DFT results

Calculations on TaCr2C2N (Amm2, orthorhombic) with rMS-RPBEl yield an electronic density of states near the Fermi level (within about 0.4 eV) of 0.328 states/eV per atom.
Calculations on Ir2RhPt (Pmm2) with LDA yield a calculated E_gap of 0.00 eV.
With r²SCAN+D3(BJ)-ATM, we obtain for CsRbLi2Zn2O4 (C222, orthorhombic) (under uniaxial strain of -2% in the [001] direction) a V/N of 14.3 A^3/atom.
With PBEsol, we obtain for BeCd3TeS3 (R3m, rhombohedral) a lowest optical-branch frequency at the BZ center (negative for an imaginary mode) of 44.75 cm^-1.
Calculations on Ga2AlN2P (Cm, monoclinic) with HSE06 yield a calculated smallest valence-to-conduction band gap at the same k-point of 1.040 eV and a direction-averaged hole mass mh (harmonic mean) of 0.400 m_e.
Calculations on BaRh3B2 (P6/mmm, hexagonal) with PET-MAD-S 1.6 (machine-learned potential) yield an E_f of -0.51 eV/atom.
Calculations on Mg2LaZn2 (I4/mmm, tetragonal) with SevenNet-l3i5 (machine-learned potential) yield an arithmetic mean of the Voigt and Reuss shear moduli of 14.40 GPa, an E_Hill of 39.18 GPa, a c11 of 55.43 GPa, a c12 of 39.82 GPa, a c13 of 41.60 GPa and a c33 of 66.42 GPa.
Calculations on Al4Pb (I4/m, tetragonal) with LDA yield a V/N of 19.6 A^3/atom.
With HSE06, we obtain for In2AlGa3As4P2 (Cm) an enthalpy of mixing ΔH_mix from the P3m1 end members InAl2As2P and InGa2As2P of -2.700 meV per atom.
With HISS, we obtain for CuTlO2 (R-3m, rhombohedral) (remark: doubtful) a calculated E_gap of 1.19 eV.
With LDA, we obtain for Ta2CoAl3 (R-3m) (at 10 GPa) a V/N of 13.4 A^3/atom.
With TM, we obtain for CaPt3Cu2 (P6/mmm) (remark: doubtful) an electronic density of states near the Fermi level (within about 0.2 eV) of 0.539 states/eV per atom.
Calculations on Pb2ZrTiO6 (Pm, monoclinic) with TASK (remark: doubtful) yield a conduction-band effective mass of 3.70 m_e.
Calculations on KAcTe2 (R-3m, rhombohedral) with HSE06 yield a calculated E_gap of 2.58 eV.
Calculations on AgBGeO4 (I-4, tetragonal) with MS2 (remark: doubtful: it includes the strain energy of another functional's geometry) yield an E_f of -1.51 eV/atom.
With MACE-MPA-0+D3(BJ) (machine-learned potential), we obtain for Ge2AsPSe2 (P-1, triclinic) a B0 of 27 GPa.
Calculations on CuZnSn2Sb4 (I-4, tetragonal) (P = 4.5 GPa) with PET-OMat-S (machine-learned potential) yield a V/N of 28.9 A^3/atom.
Calculations on ZrV2Ga4 (I4/mmm, tetragonal) with SevenNet-l3i5 (machine-learned potential) yield an E_f of -0.39 eV/atom.
With r2SCAN, we obtain for anti-CdI2-type Ta2C an ab-plane electron-phonon resistivity at room temperature of 15.12 μΩ cm, a ρph(300 K) along c of 12.00 μΩ cm, an electron-phonon mass enhancement parameter λ of 0.194 and an electronic mean free path at room temperature of 17.56 nm. Experimentally, Ta2C (P-3m1) has a resistivity of 49 μΩ cm (293 K).
Calculations on AlAsSiS (P3m1, trigonal) with r²SCAN+D3(BJ) yield a lowest optical-branch frequency at the BZ center (negative for an imaginary mode) of 85.46 cm^-1, an average κL at room temperature of 33.06 W/m·K, a lattice thermal conductivity perpendicular to the c axis at room temperature of 48.15 W/m·K, a c-axis phonon thermal conductivity κph at room temperature of 2.872 W/m·K and an average κL at room temperature (isotopically pure) of 33.40 W/m·K.
With r²SCAN+rVV10, we obtain for SnVS4 (R3m) an E_f of -0.61 eV/atom.
With WC, we obtain for Na2ZnSiS2Se2 (Fmm2) (+1.2% biaxial strain in the (010) plane) a V/N of 24.5 A^3/atom.
With SevenNet-l3i5+D3(BJ) (machine-learned potential), we obtain for AgBiOSe (P4/nmm, tetragonal) ((110) in-plane biaxial strain of +3%, no out-of-plane cell relaxation) a strain energy of 17.26 meV per atom and a mean biaxial stress (tension positive) of 4.575 GPa.
Calculations on CaBiAsO6 (P312, trigonal) with DD-r²SCANH yield a calculated E_gap of 4.31 eV.